Computed values

[HSE06@PBE] tetragonal Lu2Si4TaNbO16 [P-4m2], neutral vacant O site (site 1 of 4), 24-atom simulation cell: computed highest occupied to lowest unoccupied eigenvalue gap = 2.170 eV
[PET-MAD-S 1.6 (machine-learned potential)] rock-salt PbS(110), film 8.3 angstroms in thickness: surface energy = 0.28 J/m^2
[HSE06@PBE] WSeTe [Pnnm], sheet, 2 layers: computed Eg^dir = 1.607 eV
[r²SCAN+rVV10] Mo3VS7Se [P3m1], Cr substituting for Mo (site 3 of 3), 16.7% Cr: D(E) averaged from about 0.4 eV below to about 0.4 eV above EF = 0.145 states/eV per atom, spin polarisation near the Fermi level = -34.74 %, total spin magnetic moment of the cell = 1.919 μB, maximum local spin moment = 0.998 μB